underdense amorphous InGaZnO4 of density 5.53 g/cm³, O atom (bonded to 1 In, 1 Ga and 1 Zn; 3.33 Å from the defect) at an O vacancy holding two H (charge 0; as two H on metals; the missing O was bonded to 1 In, 1 Ga and 1 Zn; nearest metals Zn at 2.6 Å, In at 2.6 Å, Ga at 2.7 Å, Zn at 2.9 Å and Zn at 3.2 Å) by HSE06 on r2SCAN geometries (remark: such values missed their lab check; a learned potential made the glass) => ¹⁷O QCC (C_Q) 5.70 MHz
amorphous Ga-Zn oxide (Ga:Zn = 1:1), O atom (bonded to 1 Ga and 3 Zn; 3.98 Å from the defect) at an O vacancy holding one H (charge +1; as H on metal; the missing O was bonded to 1 Ga and 3 Zn; nearest metals Zn at 1.7 Å, Zn at 1.8 Å, Zn at 2.6 Å, Ga at 3.2 Å and Ga at 3.2 Å) by LAK on r2SCAN geometries (remark: such values missed their lab check; a learned potential made the glass; includes a lasting rearrangement of the glass) => ¹⁷O QCC (C_Q) 2.14 MHz
amorphous phase of In-Ga-Zn-O with 1:3:2 cation stoichiometry, O atom (bonded to 3 Ga and 1 Zn; 2.55 Å from the defect) at an O vacancy (charge +2; the missing O was bonded to 3 Ga; nearest metals Ga at 2.3 Å, Ga at 2.6 Å, Ga at 2.8 Å, Ga at 2.8 Å and Zn at 2.9 Å) by HSE06 on r2SCAN geometries (remark: such values missed their lab check; a learned potential made the glass) => ¹⁷O QCC (C_Q) 2.39 MHz
amorphous Ga-Zn-O with Ga:Zn = 5:1, O atom (bonded to 3 Ga at 1.91 to 1.95 Å), quenched sample no. 1, free of defects by HSE06 on r2SCAN geometries (remark: such values missed their lab check; a learned potential made the glass; the sign means little, as η is near 1) => ¹⁷O QCC (C_Q) 3.76 MHz